First-principles data

Ca2SnBr6 [P-31m], at 300 K | r²SCAN+rVV10 | percentage ratio of third-order to harmonic forces under classical thermal sampling: 26 | 4ph percentage of the scattering rate of heat-carrying modes: 18 | off-diagonal contribution to lattice thermal conductivity in percent: 14
Sc3Ge7 [Cmmm] | r²SCAN | phonon energy ħω below which 50% of the resistivity ρ(77 K) arises: 14 meV